BaSrZrTiO6 (space group F-43m) was studied in GGA-PBE (remark: doubtful: the cell and its end members may not have kept one structure), where its energy of mixing from BaSrTi2O6 and BaSrZr2O6 in the I4mm structure equals 1.641 meV/atom.